{"formula": "SiHCH₂CHCH₂_ads → SiCH₂CHCH₂_ads + H_ads on silicon-terminated CoSi₂(111)", "xc": "r2SCAN+rVV10//rev-vdW-DF2", "remark": "not checked against measurements", "energy of reaction with all species adsorbed separately [eV]": -0.23}
{"formula": "elementary step Ti(NH)Cl₄* → TiCl₄* + NH* on TiN(100) with mixed N/Ti termination", "xc": "r2SCAN+rVV10//rev-vdW-DF2", "remark": "this method puts whole depositions too far uphill", "energy of reaction with all species adsorbed separately [eV]": 0.31}
{"formula": "clean GaN(10-10)", "case": "reaction Si (adatom) + Ga (top layer) → Si (top layer) + Ga (adatom) (an adatom's exchange into the top layer), 1.32 nm² cell", "xc": "r2SCAN+rVV10", "remark": "not checked against measurements", "energy change of the reaction [eV]": -1.49}
{"formula": "amorphous HfO₂ surface bearing 6.7 OH groups per nm²", "case": "reaction O-H* + Hf(MeCp)2Me2 → O-Hf(MeCp)2Me* + CH4 (Hf(MeCp)2Me2 = dimethylbis(methylcyclopentadienyl)hafnium) at a full inhibitor layer of (dimethylamino)trimethylsilane (bound by SiMe3(NMe2) + H* → SiC3H9* + C2H7N; 2.5 per nm²), less one molecule per cell,, lateral cell area: 1.19 nm²", "xc": "r2SCAN+rVV10", "remark": "not checked against measurements; one patch of a glass that a learned potential made; other bonds change too", "reaction energy from the separated reactants to the adsorbed products [eV]": -2.43, "reaction energy between isolated reactants and isolated products [eV]": -2.27}
{"formula": "splitting of adsorbed Ta(CH₃)(NH)Cl₂ into adsorbed Ta(CH₃)NCl₂ and one hydrogen adatom on the nitrogen-terminated (101̄1) plane of epsilon-phase TaN", "xc": "r2SCAN+rVV10//rev-vdW-DF2", "remark": "this method puts whole depositions too far uphill", "energy of reaction with all species adsorbed separately [eV]": -0.75}
{"formula": "amorphous Al₂O₃ surface bearing 7.2 OH groups per nm²", "case": "reaction [C5H7O2]* + MoO2Cl2 → Cl* + [C5H7O2]MoO2Cl* at a full inhibitor layer of acetylacetone (enol) (bound by Hacac + OH* → C5H7O2* + H2O; 3.6 per nm²), lateral cell area: 1.11 nm²", "xc": "r2SCAN+rVV10", "remark": "not checked against measurements; a product has no bond to the surface, and might desorb; one patch of a glass that a learned potential made; the slab has a lower form", "reaction energy from the separated reactants to the adsorbed products [eV]": -1.15}
{"formula": "the reaction SiHN(CH3)2* → N(CH3)2* + SiH* on Si-terminated IrSi(011) (axes b < a < c)", "xc": "RPBE//rev-vdW-DF2", "remark": "not checked against measurements", "energy of reaction with all species adsorbed separately [eV]": 0.34}
{"formula": "HCO(ads) → CH(ads) + O(ads) on the Mo(110) surface", "xc": "RPBE//rev-vdW-DF2", "remark": "not checked against measurements", "energy of reaction with all species adsorbed separately [eV]": -1.83}
{"formula": "clean (110) surface of tungsten", "case": "reaction [C2H6N]* + Hf(OiPr)4 → OiPr* + [C2H6N]Hf(OiPr)3 (Hf(OiPr)4 = tetraisopropoxohafnium) at a full inhibitor layer of bis(dimethylamino)dimethylsilane (bound by SiMe2(NMe2)2 → SiC4H12N* + C2H6N*; 1.3 per nm²), lateral cell area: 1.48 nm²", "xc": "r2SCAN+rVV10", "remark": "not checked against measurements", "reaction energy between isolated reactants and isolated products [eV]": 0.57}
{"formula": "surface reaction CF₃C(O)₂CHC(CF₃)O_ads → CHC(CF₃)O_ads + CF₃C(O)O_ads over Ir(211)", "xc": "rev-vdW-DF2", "remark": "not checked against measurements", "energy of reaction with all species adsorbed separately [eV]": -1.34}
{"formula": "elementary step SiI₃CH₃(ad) → CH₃(ad) + SiI₃(ad) on TiSi(210) terminated by Si atoms (axis order b < c < a)", "xc": "rev-vdW-DF2", "remark": "not checked against measurements; an adsorbate has partly split", "energy of reaction with all species adsorbed separately [eV]": 0.08}
{"formula": "the reaction cyclo[CH(SiH)CHCHCHCH]* → cyclo[CH(Si)CHCHCHCH]* + H* on Ni-terminated δ-Ni2Si(100) (axes b < a < c)", "xc": "r2SCAN+rVV10//rev-vdW-DF2", "remark": "not checked against measurements", "energy of reaction with all species adsorbed separately [eV]": -0.19}